Computed values

An O atom (bonded to 3 Ga and 1 Zn at 1.89 to 2.41 Å) in amorphous gallium-zinc oxide (2:1 Ga:Zn) (pristine structure from quench run 7) was studied in r²SCAN (remark: such values missed their lab check; a learned potential made the glass), where its ¹⁷O NMR quadrupolar coupling parameter C_Q equals 3.44 MHz and its electric field gradient asymmetry parameter equals 0.54. Within r²SCAN, the N_O–H_i center in polar orthorhombic hafnia (#29) (charge +2, at a 3-fold site of O, C1 symmetry, local vibrational mode: the 4th highest of 4, mainly a stretch of O-N) (remark: may lie within the host's longitudinal optical band) is found to have a mode kinetic energy fraction on the defect N of 0.43, a modal KE fraction (O neighbour, 1.50 Å from defect N) of 0.39 and a mode kinetic energy fraction on the defect H of 0.15. gaseous IrMe2 (name: dimethyliridium) was studied in G0W0@ωB97X-D3(BJ)//ωB97X-D3(BJ) (remark: not checked against measurements), where its binding energy of the occupied level numbered 7 from the HOMO, degenerate sets counted once equals 11.4 eV, its binding energy of the occupied level numbered 8 from the HOMO, degenerate sets counted once equals 11.5 eV, its binding energy of the occupied level numbered 9 from the HOMO, degenerate sets counted once equals 14.1 eV, its binding energy of the occupied level numbered 10 from the HOMO, degenerate sets counted once equals 14.5 eV and its binding energy of the occupied level numbered 11 from the HOMO, degenerate sets counted once equals 22.0 eV. S substituting for Al at the Σ5 (310)[001] symmetric tilt grain boundary in IrAl with the CsCl structure (solute swapped for an Al atom 0.7 Å from the plane of the boundary, one per 0.85 nm² of boundary area) was studied in r²SCAN (remark: not checked against measurements; the solute relaxes over 1 Å off that site), where its E_seg vs. substitutional solute in bulk IrAl (E_seg < 0: segregation favored) equals -2.57 eV. Dissolved Y in rhodium metal (#225) was studied in PBEsol on r2SCAN geometries (remark: the same calculation in r2SCAN missed its lab check on differences between solutes), where its equilibrium vacancy-mechanism diffusion activation energy Q, measured from its lowest-energy site equals 3.59 eV. An ordered monolayer of the thiol C4H10S (R-SH → RS* + H*, R = butyl, H* on a surface anion) on bare AlN(10-10) (4.32 molecules per nm², 2 per cell) was studied in BEEF-vdW on rev-vdW-DF2 geometries (remark: this kind of calculation missed its lab check; such changes were mostly too negative), where its work function shift ΔΦ on coating (vacuum-level step, excluding band bending) equals -0.24 eV. The Cl_i–V_Ca center in calcium disilicide (#166) was studied in PBEsol + defect scattering theory (remark: not checked against measurements), where its Δρ0,avg/c in the dilute limit equals 56.1 μΩ cm per at.%. the gas-phase formation of SiBrCl(CH3)2 and CH4 from SiCl(CH3)3 and HBr by protonolysis was studied in ωB97X-D3(BJ), where its activation entropy at 298 K and 1 bar relative to the separated reactants on the singlet surface equals -145.3 J/(mol K) and its zero-point energy correction to the activation enthalpy from separated reactants (singlet pathway) equals 8.1 kJ/mol. Within HSE06, the Rh_Zr defect in monoclinic zirconium dioxide (charge 0, spin 1/2, about C1 symmetry, nucleus: Zr with 7 O at 2.06 to 2.28 Å, 3.41 Å from the atom with the most spin) (remark: not checked against measurements) is found to have a quadrupolar coupling constant of ⁹¹Zr of -22.5 MHz and an asymmetry parameter η of 0.73. Within r2SCAN+rVV10, the band of the bend of OH bonded to Si (mixed with the Si-O stretch of OH bonded to Si; motion of the slab's own bonds; the lower in wavenumber of 2 such; one mode per cell) on OH-terminated α-cristobalite SiO2(101) with 4.9 single Si-OH groups per nm² (A_cell = 1.6 nm²) is found to have a share of the assigned vibration in the band of 48 %. Within HSE06 on r2SCAN geometries, an O atom (bonded to 2 In, 1 Ga and 1 Zn at 1.87 to 2.55 Å) in amorphous In-Ga-Zn oxide (In:Ga:Zn = 10:1:1) (defect-free, quenched sample 7) (remark: such values missed their lab check; a learned potential made the glass) is found to have a ¹⁷O NMR quadrupolar coupling parameter C_Q of -1.71 MHz. The Cu_Zn defect in zinc-blende ZnS (#216) was studied in r2SCAN with HSE06 band edges (remark: a further charge may be stable; this method missed its lab check), where its highest stable charge q equals 0.00 e and its lower limit of the stable charge states equals -1 e. Within HISS, interstitial O at the interfaces of SiO2 with both polar surfaces of 4H-SiC (interface 1, SiO2 against the Si face ((0001)) of 4H-SiC, 4.6 Å into the 4H-SiC, bonded to 1 C and 1 Si when charged 0, to 3 Si when charged -2) (remark: one site in one model; a metastable level in HSE06; a charge may be bound only by the small cell; the same calculation in HSE06 missed its lab check) is found to have a -1/-2 trap level above the valence band edge of 4H-SiC of 2.66 eV. Within HSE06 on r2SCAN geometries, an In atom (bonded to 5 O; 3.25 Å from the defect) at an O vacancy (charge +2; the missing O was bonded to 3 In and 1 Zn; nearest metals In at 2.3 Å, In at 2.3 Å, In at 2.6 Å, Zn at 2.7 Å and In at 3.3 Å) in amorphous In-Zn oxide (In:Zn = 2:1) (remark: such values missed their lab check, which had only other elements; a learned potential made the glass; includes a lasting rearrangement of the glass) is found to have a quadrupole coupling constant C_Q of ¹¹⁵In of 187 MHz. Cleavage through a sheet of Zr on Ti sites in the (100) plane of titanium mononitride (#225) (2.79 Zr/nm² (1 per 4 in-plane primitive cells), charge-neutral cell, cleaved between planes 2.12 Å apart, Ti and N in the outermost layer of both faces) was studied in RPBE on rescaled r2SCAN geometries (remark: not checked against measurements), where its relaxed ΔW_sep per Zr atom (bulk-to-surface E_seg, negative if embrittling) equals -0.44 eV, its relative change in relaxed cleavage energy compared with the pristine crystal equals -9.5 % and its relaxed cleavage energy (sum over both faces) equals 1.849 J m⁻². Within HSE06 on r2SCAN geometries, an O atom (bonded to 3 Ga; 2.81 Å from the defect) at interstitial H (charge -1; as H on metal; nearest metals Ga at 1.6 Å, Ga at 2.0 Å, Ga at 2.7 Å, Ga at 2.9 Å and Ga at 2.9 Å) in a-Ga2O3 (remark: such values missed their lab check; a learned potential made the glass; usually not the lowest form at this charge) is found to have a ¹⁷O NMR quadrupolar coupling parameter C_Q of 6.46 MHz.